Computed values

C17Fe5PdO16 in P-1 was studied in rVV10, where its E_form equals -0.75 eV/atom. Na6Si2O7 in P2/c (+2% biaxial strain in the (001) plane, other dimensions held) was studied in GGA-PBEsol, where its strain energy equals 3.634 meV atom⁻¹ and its direction-averaged in-plane stress σip (positive for tension) equals 2.381 GPa. Within HSE, Ba2Lu2O5 in Ima2 ((100) in-plane biaxial strain of +0.75%) is found to have a computed E_gap of 3.85 eV. Si4Ge7C5 in Pm was studied in r²SCAN, where its atomic volume equals 15.8 Å3/atom. Within GGA-PBEsol, Ti3MoIr4 in R-3m (in the unit cell of Ti3MoCo4) is found to have a density of electronic states g(E) within roughly 0.2 eV on either side of the Fermi level of 0.679 states/eV per atom. Na2NiPbO4 in P2/m was studied in HISS (remark: doubtful), where its hole effective mass (harmonic mean over directions) equals 1.583 m_0. CoCuAl5 in R3m was studied in EAM (force field) (remark: doubtful: it relaxed to a cell whose proportions differ from the given one's by over 8%), where its elastic constant C44 equals 34.63 GPa, its ν (Hill average) equals 0.321, its vL (polycrystal) equals 5.921 km s⁻¹, its transverse acoustic velocity vT in polycrystalline form equals 3.041 km s⁻¹ and its Debye temperature (elastic) equals 409.8 K. Within GGA-PBEsol, ordered CsRu2As1.5P0.5 in Amm2 is found to have an incompressibility of 38 GPa. Within GGA-PBEsol, CoPt6Fe5 in Cmmm is found to have an atomic volume of 13.3 Å3/atom. ordered Al0.5Ga0.5N in P3m1 (under uniaxial strain of -1.2% in the [11-20] direction) was studied in SCAN0, where its computed lowest direct bandgap equals 4.753 eV. Pb2Cd3Se3Te2 in R3m was studied in GGA-PBEsol, where its atomic volume equals 34.3 Å3/atom. Within r²SCAN, NiRhF6 in R-3 is found to have a highest spin moment of any atom of 1.788 μ_B. RbYIn2Br6 in R3 (+1.6% biaxial strain in (10-10), no Poisson relaxation) was studied in GGA-PBEsol, where its computed E_gap equals 2.96 eV. HfZr2S5Te in P1 (P1-ordered, unlike-pair fraction 44%) was studied in B1WC (remark: doubtful: it includes the strain energy of another functional's geometry), where its energy relative to the P1 ordering with 67% unlike pairs equals 0.715 meV atom⁻¹. GaS (gallium(II) sulfide) in P6_3/mmc (initial structure: wurtzite) was studied in r²SCAN (remark: doubtful), where its density of electronic states g(E) within roughly 0.2 eV on either side of the Fermi level equals 0.361 states/eV per atom. Within r²SCAN, MgHg2Be2Se5 in I-4m2 is found to have an atomic volume of 23.5 Å3/atom. Within r²SCAN, PbSi6CGe6 in Cm ((001) in-plane biaxial strain of -0.5%) is found to have a strain energy of 0.643 meV atom⁻¹ and a direction-averaged in-plane stress σip (positive for tension) of -0.953 GPa. Within r2SCAN+rVV10, Zr4SiN5 in R-3m (remark: doubtful) is found to have a density of electronic states g(E) within roughly 0.2 eV on either side of the Fermi level of 0.356 states/eV per atom. Within GGA-PBEsol, TiGeSe in P4/nmm is found to have a computed E_gap of 0.00 eV. Within r²SCAN, Mg5MnS6 in C2/m is found to have a magnetic moment of 0.42 μB per atom. Hf5Al2C3 in R-3m was studied in r²SCAN, where its ρ equals 10.38 g/cm³, its nearest-neighbor distance averaged over all atoms equals 2.402 Å, its length of lattice vector a equals 3.270 Å, its c-axis length equals 50.91 Å and its average Hf-site bond length (first coordination sphere) equals 2.275 Å. Within SevenNet-l3i5 (machine-learned potential), Cs2LiCrF6 in P-3m1 is found to have an arithmetic mean of the Voigt and Reuss shear moduli of 6.89 GPa, an isotropic Young's modulus in the Voigt–Reuss–Hill (VRH) scheme of 18.64 GPa, an elastic constant C11 of 36.77 GPa, an elastic constant C12 of 15.58 GPa, an elastic constant C13 of 5.18 GPa and an elastic constant C33 of 66.53 GPa. Within PBEsol+D3(BJ), BaBi2Al2O7 in R32 (under uniaxial strain of -1% in the [0001] direction) is found to have a computed E_gap of 3.38 eV. Zr2Ni4ZnAl in P-3m1 was studied in r2SCAN-L, where its E_form equals -0.53 eV/atom. CdSnAsSb in Cc (under uniaxial strain of -1% in the [001] direction) was studied in GGA-PBEsol, where its computed E_gap equals 0.00 eV. BeCu2PbSe4 in Ama2 (+3% shear strain between [010] and [001]) was studied in BEEF-vdW, where its density of electronic states g(E) within roughly 0.4 eV on either side of the Fermi level equals 0.422 states/eV per atom. SrCu6As2 in P4/mmm was studied in GGA-PBEsol, where its atomic volume equals 15.6 Å3/atom. Y4Ag3Zn in P4/mmm (+2% biaxial strain in (001), no Poisson relaxation) was studied in r²SCAN, where its nearest-neighbor distance averaged over all atoms equals 3.159 Å, its smallest first-neighbour distance of yttrium equals 3.135 Å and its longest Y–X distance (X = first-shell neighbor) equals 3.680 Å. In2PbC in P6_3/mmc was studied in GGA-PBEsol, where its min. optical phonon freq. at Γ (imag. as negative) equals 25.15 cm^-1. Yb2PdPtSb2 in P-4m2 was studied in GGA-PBEsol (remark: doubtful: the average over energy may be far from the value at the Fermi level itself, and can even change the other way), where its density of electronic states g(E) within roughly 0.2 eV on either side of the Fermi level equals 5.826 states/eV per atom. Ag5Se2Cl in C2/m ((001) in-plane biaxial strain of +0.8%) was studied in HSE, where its computed lowest direct bandgap equals 2.287 eV, its hole effective mass (harmonic mean over directions) equals 0.728 m_0, its strain energy equals 0.524 meV atom⁻¹ and its direction-averaged in-plane stress σip (positive for tension) equals 0.544 GPa. Within HSE06+D3(BJ), C26H16O2 in P21/c (+1% biaxial strain in the (010) plane) (remark: doubtful: the cell isn't fully relaxed) is found to have a computed lowest direct bandgap of 2.602 eV, a hole effective mass (harmonic mean over directions) of 1.990 m_0, a strain energy of 0.103 meV atom⁻¹ and a direction-averaged in-plane stress σip (positive for tension) of 0.246 GPa.